DFT results

r2SCAN predicts that monoclinic Ir5NiCo4 in P2/c, monoclinic has a ρ of 16.39 g/cm³, an energy relative to competing phases of 48 meV atom⁻¹, a crystal binding energy relative to isolated atoms of 5.88 eV per atom and a density of states at the Fermi energy of 0.85 per eV per atom. r²SCAN+U gives orthorhombic Ti2O3 in Immm, orthorhombic a ρ of 4.23 g/cm³. Measurements on Ti2O3 (R-3c) find a density of 4.486 g/cm³ (298 K). r2SCAN predicts that Co2GaAs in P-6m2 has a ρ of 8.11 g/cm³, an energy relative to competing phases of 192 meV atom⁻¹, a crystal binding energy relative to isolated atoms of 3.83 eV per atom and a density of states at the Fermi energy of 0.57 per eV per atom. r2SCAN predicts that CeCuSe2 in P21/c has a ρ of 6.57 g/cm³, an energy relative to competing phases of -26 meV atom⁻¹ and a crystal binding energy relative to isolated atoms of 4.71 eV per atom. r²SCAN+rVV10 gives orthorhombic Cr2PtRb2Te4 in Fmmm, orthorhombic a ρ of 5.75 g/cm³, an energy relative to competing phases of 91 meV atom⁻¹ and a crystal binding energy relative to isolated atoms of 3.47 eV per atom. r2SCAN gives orthorhombic Sc2SrSiO6 in Pnma, orthorhombic a ρ of 4.18 g/cm³, an energy relative to competing phases of 52 meV atom⁻¹ and a crystal binding energy relative to isolated atoms of 6.67 eV per atom. r²SCAN+rVV10 gives monoclinic Al3YS6 in P2, monoclinic a ρ of 2.73 g/cm³, an energy relative to competing phases of 41 meV atom⁻¹ and a crystal binding energy relative to isolated atoms of 4.92 eV per atom. r²SCAN+rVV10 gives enargite-type Cu3SbS4 a ρ of 4.79 g/cm³, a crystal binding energy relative to isolated atoms of 3.74 eV per atom and a density of states at the Fermi energy of 0.035 per eV per atom. Experimentally, Cu3SbS4 (famatinite, I-42m) has a density of 4.52 g/cm³ (given as specific gravity). r2SCAN gives Sc5Pt2Bi in I4/mcm a ρ of 7.90 g/cm³, an energy relative to competing phases of 38 meV atom⁻¹, a crystal binding energy relative to isolated atoms of 5.18 eV per atom and a density of states at the Fermi energy of 0.92 per eV per atom. r2SCAN predicts that GaTa3N6 in P4/nmm has a ρ of 7.47 g/cm³, an energy relative to competing phases of 215 meV atom⁻¹ and a crystal binding energy relative to isolated atoms of 6.48 eV per atom. r2SCAN predicts that rhombohedral Ga3Mn3Mg4 in R3, rhombohedral has a ρ of 4.48 g/cm³, a crystal binding energy relative to isolated atoms of 2.63 eV per atom and a density of states at the Fermi energy of 0.422 per eV per atom. r2SCAN gives tetragonal IrHfPtO6 in P42nm, tetragonal a ρ of 10.66 g/cm³, an energy relative to competing phases of 87 meV atom⁻¹ and a crystal binding energy relative to isolated atoms of 5.73 eV per atom. r²SCAN+U predicts that hexagonal CuCaO2 in P6122, hexagonal has a ρ of 4.20 g/cm³ and an energy relative to competing phases of 181 meV atom⁻¹. r2SCAN gives Co3NiPt5 in I4mm a ρ of 16.54 g/cm³, an energy relative to competing phases of 5 meV atom⁻¹, a crystal binding energy relative to isolated atoms of 5.39 eV per atom and a density of states at the Fermi energy of 0.85 per eV per atom. r²SCAN+rVV10 gives orthorhombic IrBi2O5 in Immm, orthorhombic a ρ of 10.60 g/cm³, an energy relative to competing phases of 32 meV atom⁻¹, a crystal binding energy relative to isolated atoms of 4.56 eV per atom and a density of states at the Fermi energy of 0.07 per eV per atom. r2SCAN predicts that BaCu2O2 in I41/amd has a ρ of 5.98 g/cm³ and a crystal binding energy relative to isolated atoms of 4.60 eV per atom.